| Crystal | Space group | Functional | Remark | Energy of mixing from BaSnO3 and BaPbO3 in the Pm-3m structure [meV/atom] |
|---|---|---|---|---|
| Ba2SnPbO6 | Fm-3m | LDA (VWN) | doubtful: it includes the strain energy of another functional's geometry | 2.447 |